First-principles data

Crystal	Symmetry	Functional	DOS near EF (about ±0.2 eV) [states/eV per atom]	Fermi-surface average of vF [10⁵ m/s]
Pt2Cu	I4/mmm	PBEsol	1.216	3.490